{"compound": "NiSi2", "space_group": "Fm-3m, No. 225", "system": "H_{i} center, other low-energy H site, coordination shell 1 Ni + 2 Si, distance to nearest ideal Si position 1.39 Å", "method": "r2SCAN meta-GGA", "minimum H-Ni distance [Å]": 1.58, "minimum H-Si distance [Å]": 1.64}